Crystal, Space group, Functional, Result
KCuH₂, "I4̄2d, No. 122", HSE12+SOC, mean atomic volume 13.7 Å³/atom
Sc₂In₂YN₅, "R3̄m, No. 166", GGA-PBEsol, ΔE_f -1.10 eV per atom
Zn₅Sn₃Se₈, "R3̄m, No. 166", r²SCAN, ΔE_f -0.45 eV per atom
Sr₂Ag₂CoO₂S₂, "I4/mmm, No. 139", MACE-MPA-0 (machine-learned potential), mean atomic volume 17.7 Å³/atom